Within r2SCAN on r2SCAN+rVV10 geometries, a surface Mo atom (bonded to H and 10 Mo, and to S of the adsorbate; 0.1 Å above the adsorbate-free surface's top heavy atom) beside reacted HexSH (split into C6H13S (on Mo) and H (on Mo)) on bare Mo(110) slab (0.89 nm⁻² coverage) (remark: other products may be lower) is found to have a ground-state Bader charge of Mo of 0.31 e and a final-state Bader charge of Mo, including the core-hole charge of -0.14 e.
Within r2SCAN on r2SCAN+rVV10 geometries, a Mo atom (bonded to 2 O and 2 Cl, and to N of the surface) of intact adsorbed MoO2Cl2 on clean TiN(100) (0.86 nm⁻² coverage) is found to have a ground-state Bader charge of Mo of 1.80 e, a final-state Bader charge of Mo, including the core-hole charge of 1.40 e and a core-hole-induced increase in the adsorbate's Bader electron count (overestimates CT) of 1.20.